First-principles data

Calculations on BaAs2S4 in P1 with HSE06 yield a computed energy gap of 2.73 eV.
Calculations on KAt in Fm-3m with HSE06 yield a computed energy gap of 3.94 eV.
With HSE06, we obtain for BeSb2 in C2/c a computed energy gap of 0.62 eV.
Calculations on UPt3Cs2S6 in Fmmm with HSE06 yield a computed energy gap of 2.13 eV.
Calculations on MoMgF6 in P-31c with HSE06 yield a computed energy gap of 2.35 eV.
Calculations on NiCuS2 in P-4m2 with r2SCAN yield a computed energy gap of 0.00 eV.
Calculations on GaPtPd2 in P4/mmm with r2SCAN yield a computed energy gap of 0.00 eV.
Calculations on BaAu2SiS4 in I222 with HSE06 yield a computed energy gap of 1.68 eV.
Calculations on BaReF8 in P4/nmm with HSE06 yield a computed energy gap of 3.31 eV.
With HSE06, we obtain for Mo2AcCsO8 in P-3m1 a computed energy gap of 5.81 eV.
Calculations on NaFeVTe3 in P21/m with HSE06 yield a computed energy gap of 0.00 eV.
With HSE06, we obtain for KCaBeF5 in C2/c a computed energy gap of 9.11 eV.
With HSE06, we obtain for Sr2TeS in P4/mmm a computed energy gap of 2.72 eV.
With r2SCAN+rVV10, we obtain for Nb3SeBr7 in P3m1 a computed energy gap of 0.91 eV.
With HSE06, we obtain for Fe4Te3Se in Imm2 a computed energy gap of 0.82 eV.
With r2SCAN, we obtain for PdYbP in I4_1md a computed energy gap of 0.00 eV.
With HSE06, we obtain for Sn2PbRb2Se4 in C2/m a computed energy gap of 1.15 eV.
Calculations on NpMg2Rb3S6 in C2/m with HSE06 yield a computed energy gap of 1.93 eV.
Calculations on Li2ZrF6 in C2/c with HSE06 yield a computed energy gap of 7.96 eV.
With r2SCAN+rVV10, we obtain for C13H17NO2Se in P-1 a computed energy gap of 2.18 eV.
Calculations on K2LiScBr6 in Fm-3m with HSE06 yield a computed energy gap of 4.33 eV.
Calculations on Y3Zr2NbN6 in C2/m with HSE06 yield a computed energy gap of 0.00 eV.
With HSE06, we obtain for K2IrS2 in Immm a computed energy gap of 0.00 eV.
With HSE06, we obtain for MnNaF4 in P2_1/c a computed energy gap of 3.90 eV.